Simulation summary

* ordered In0.625Ga0.375Se0.75S0.25 (P3m1), +1.6% uniaxial strain along [0001], other dimensions held: PBE+D3(BJ) mean distance to the nearest neighbour 2.558 Å, shortest distance from Ga to its first shell of neighbours 2.457 Å, longest distance from Ga to its first shell of neighbours 2.630 Å